First-principles data

B1 C1 Li1 in No. 194 by the Wannier-Mott model (on r2SCAN's masses and permittivity) → radius of the exciton by the Wannier-Mott model 50.5 Å, binding energy of the exciton by the Wannier-Mott model 0.014 eV